{"formula": "S vacancy with added 2 F near the interface of amorphous SiO2 on monolayer MoS2", "case": "distance to interface 1 = 1.5 Å, in 1L-MoS2", "xc": "HSE06+D3(BJ)", "remark": "one site in one model", "net spin moment (charge state -2) [μB]": 0.00}
{"formula": "(31-42) twin boundary in hcp rhenium", "xc": "RPBE", "remark": "not checked against measurements; may depend on the cell's size", "work of separation [J/m²]": 4.70}
{"formula": "surface reaction NH2* + O* → NH* + OH* on the Ru/Si-terminated (110) surface of CsCl-type RuSi", "xc": "harmonic transition-state theory on r2SCAN+rVV10//rev-vdW-DF2", "remark": "the same calculation in rev-vdW-DF2 missed its lab check on barriers; a lower minimum lies just before the saddle", "log10 of the forward rate constant in s⁻¹ (200 °C, per site at unit coverages)": 7.2, "log10 of the forward rate constant in s⁻¹ (300 °C, per site at unit coverages)": 8.2, "log10 of the forward rate constant in s⁻¹ (400 °C, per site at unit coverages)": 8.9}
{"formula": "gaseous MoBr5", "case": "name: molybdenum pentabromide", "xc": "ωB97M-V//ωB97X-D3(BJ)", "remark": "a ground state's spin is unsure", "change in the cation's energy on relaxing from the neutral's geometry [eV]": -0.05}
{"formula": "gas-phase abstraction Ir(MeCp)(cod) + H → Ir(cyclo[CH2CH2CHCHCH2CHCHCH])(MeCp) + H2", "case": "cod: 1,5-cyclooctadiene", "xc": "PBE0-D3(BJ)//ωB97X-D3(BJ)", "remark": "the same calculation in ωB97M-V missed its lab check on activation energies", "activation enthalpy at 298 K (from separated reactants, doublet path) [kJ/mol]": 0.7}
{"formula": "SiH3-covered Si-terminated (10-11) surface of hexagonal MoSi2", "case": "A = 1.07 nm²", "xc": "optB88-vdW//rev-vdW-DF2", "remark": "not checked against measurements; at best metastable in rev-vdW-DF2", "mean formation energy per adsorbate (4.7 per nm², against SiH4(g) and H2(g)) [eV]": -0.44, "mean formation energy per adsorbate (5.6 per nm², against SiH4(g) and H2(g)) [eV]": -0.41, "mean formation energy per adsorbate (6.6 per nm², against SiH4(g) and H2(g)) [eV]": -0.31}
{"formula": "Rh", "sg": "Fm-3m", "case": "unsupported (111) film with a thickness of 1.1 nm, made, 5 atomic layers thick, top surface covered by an ordered oxygen overlayer at 8 atoms nm⁻²", "xc": "r²SCAN", "remark": "magnetic here, unlike the bulk, perhaps spuriously; functionals differ widely on its moments", "density of states at the Fermi level (per atom of the conductor) [states/(eV atom)]": 1.22}
{"formula": "a free-standing (100) film of 8 cation layers cut from rock salt (Fm-3m) MgO", "case": "2×2 cell, with 2 H2O taken up on each face per 35 Å² cell", "xc": "one-shot HSE06 on r2SCAN+rVV10 orbitals and geometries", "remark": "the same calculation in r2SCAN+rVV10 missed its lab check", "surface energy (mean of both faces, relative to the crystal and free H2O at 0 K) [J/m²]": 0.5, "energy change from the bare film (per H2O taken up, negative if favorable) [eV]": -0.556}
{"formula": "Sc80Al20 (amorphous)", "case": "melted and then quenched", "xc": "GGA-PBEsol", "remark": "a learned potential made the glass", "shortest distance from Al to the nearest Al [Å]": 2.56, "shortest distance from Al to the nearest Sc [Å]": 2.73, "shortest distance from Sc to the nearest Sc [Å]": 2.80}
{"formula": "amorphous InZnO_x (In/Zn = 1/1)", "case": "O atom (bonded to 2 In and 1 Zn; 3.21 Å from the defect) at an O vacancy (charge 0; the missing O was bonded to 3 In; nearest metals In at 1.8 Å, In at 1.9 Å, In at 2.7 Å, Zn at 3.0 Å and Zn at 3.3 Å)", "xc": "LAK on r2SCAN geometries", "remark": "such values missed their lab check; a learned potential made the glass", "quadrupole coupling C_Q of ¹⁷O [MHz]": 3.60}
{"formula": "amorphous InZnO_x (In/Zn = 1/2)", "case": "O atom (neighbours Zn at 1.90 Å (which has 4 O), Zn at 2.01 Å (5 O), In at 2.10 Å (5 O)), no defects, quench #1", "xc": "LAK ΔSCF on r2SCAN geometries", "remark": "not checked against measurements; a learned potential made the glass", "core-level O 1s binding-energy shift (relative to its element's mean in the defect-free film) [eV]": -0.42}
{"formula": "amorphous In-Ga oxide (In:Ga = 1:5)", "case": "O atom (bonded to 3 Ga; 3.96 Å from the defect) at interstitial H (charge -1; as a hydroxyl; nearest metals Ga at 2.5 Å, In at 2.6 Å, Ga at 2.7 Å, Ga at 3.0 Å and Ga at 3.1 Å)", "xc": "r²SCAN", "remark": "such values missed their lab check; a learned potential made the glass; metals trap two of the electrons, and in HSE06 such forms are almost never as stable as charge +1", "quadrupole coupling C_Q of ¹⁷O [MHz]": 6.79, "field-gradient asymmetry η": 0.27}